Calculated properties

Sn2Rh2Ca [Fmmm] by DFT (PBEsol) -> density of states within about 0.4 eV of the Fermi level 0.440 states/eV per atom, highest zone-centre vibration of the computed cell 240.5 cm⁻¹